Computed values

At the r2SCAN level, a Ga atom (neighbours O at 1.79, 1.85, 1.86 and 1.89 Å; nearest metal Zn at 2.83 Å; 3.77 Å from the defect) at interstitial H (charge +1; as a hydroxyl; nearest metals Ga at 2.4 Å, Zn at 2.4 Å, Zn at 2.5 Å, Zn at 2.8 Å and Ga at 2.9 Å) in amorphous InGaZnO4 (remark: such values missed their lab check; a learned potential made the glass) shows a quadrupole coupling C_Q of ⁷¹Ga of -16.6 MHz and a field-gradient asymmetry η of 0.38.